Simulation summary

According to HISS+SOC, a (100)-oriented film of CuNiLaSi₂ (about 8 Å thick (on the ordered crystal's own axes), with Zn for the outermost Cu) has a DOS within ~0.2 eV of EF of 0.353 states/eV per atom.